Simulation summary

crystal & system & functional & remark & energy required to break the bond at T = 0 K [eV] \\
\hline
the gas-phase dissociation TaF5(thf) → TaF5 + THF & thf: tetrahydrofuran & PBE0-D3(BJ)//ωB97X-D3(BJ) & not checked against measurements & 1.20 \\
bond scission in a free Rh(O$_2$CH)$_3$ molecule to form Rh(O$_2$CH)$_2$ and O$_2$CH & - & ωB97M-V//ωB97X-D3(BJ) & not checked against measurements & 2.95 \\
F atom loss from gaseous GeF(OH)$_2$ to form Ge(OH)$_2$ & - & B2GP-PLYP-D3(BJ)//ωB97X-D3(BJ) & not checked against measurements & 3.10 \\
gas-phase dissociation GaMe(iBu) → GaMe + iBu & - & B2GP-PLYP-D3(BJ)//ωB97X-D3(BJ) & not checked against measurements & 1.30 \\
gas-phase dissociation SiI(NMe2)3 → Si(NMe2)3 + I & - & PBE0-D3(BJ)//ωB97X-D3(BJ) & not checked against measurements & 3.55 \\
gas-phase dissociation ZnMe(OiPr) → Zn(OiPr) + CH3 & - & CCSD(T)//ωB97X-D3(BJ) & not checked against measurements & 3.28 \\
gas-phase dissociation HfCl3(acac) → HfCl3 + acac & acac: acetylacetonato & r2SCAN-D4//ωB97X-D3(BJ) & not checked against measurements & 5.50 \\
gas-phase dissociation AlMe(SMe) → AlMe + SMe & - & B2GP-PLYP-D3(BJ)//ωB97X-D3(BJ) & not checked against measurements & 2.35 \\
gas-phase dissociation Hf(EtCp)(NMe2)2 → Hf(NMe2)2 + EtCp & - & ωB97M-V//ωB97X-D3(BJ) & not checked against measurements & 4.18 \\
the gas-phase dissociation AlMe(dmae) → Al(dmae) + CH3 & dmae: 2-dimethylaminoethoxo & B2GP-PLYP-D3(BJ)//ωB97X-D3(BJ) & not checked against measurements & 1.79 \\
bond scission in a free AcOH molecule to form HOCO and CH$_3$ & parent molecule: acetic acid & r2SCAN-D4//ωB97X-D3(BJ) & not checked against measurements & 3.77 \\
the gas-phase dissociation NbF → Nb + F & - & B2GP-PLYP-D3(BJ)//ωB97X-D3(BJ) & not checked against measurements & 5.89 \\
the gas-phase dissociation Rh(CO)2(NO) → Rh(CO)(NO) + CO & - & ωB97M-V//ωB97X-D3(BJ) & not checked against measurements & 1.06 \\
the gas-phase dissociation AlH2(NMe2) → AlH2 + NMe2 & - & PBE0-D3(BJ)//ωB97X-D3(BJ) & not checked against measurements & 3.84 \\
gas-phase dissociation SbPhCl2 → SbPhCl + Cl & - & B2GP-PLYP-D3(BJ)//ωB97X-D3(BJ) & not checked against measurements & 3.38 \\
gas-phase NiBr homolysis to Ni and Br & - & r2SCAN-D4//ωB97X-D3(BJ) & not checked against measurements; includes a large, rough spin-orbit shift; an electronic state is unsure & 3.33 \\
gas-phase dissociation ZnEtBr → ZnEt + Br & - & r2SCAN-D4//ωB97X-D3(BJ) & not checked against measurements & 4.08 \\
the gas-phase dissociation SiMeEt → SiMe + C2H5 & - & CCSD(T)//ωB97X-D3(BJ) & not checked against measurements & 2.99 \\
gas-phase dissociation SiMe2Et → SiMeEt + CH3 & - & CCSD(T)//ωB97X-D3(BJ) & not checked against measurements & 2.64 \\
the gas-phase dissociation LaF2 → LaF + F & - & ωB97M-V//ωB97X-D3(BJ) & not checked against measurements; spin-contaminated & 6.58 \\
the gas-phase dissociation NiOCl → NiCl + O & - & B2GP-PLYP-D3(BJ)//ωB97X-D3(BJ) & not checked against measurements; spin-contaminated; an electronic state is unsure & 3.62 \\
gas-phase dissociation Mo(NtBu)(NMe2)2 → Mo(NtBu)(NMe2) + NMe2 & - & r2SCAN-D4//ωB97X-D3(BJ) & not checked against measurements; a ground state's spin is unsure & 2.85 \\
H atom loss from gaseous CH$_3$Br to form CH$_2$Br & - & PBE0-D3(BJ)//ωB97X-D3(BJ) & not checked against measurements & 4.11 \\
Si(NCO)(g) dissociating to Si(g) and NCO(g) & - & PBE0-D3(BJ)//ωB97X-D3(BJ) & not checked against measurements & 4.70 \\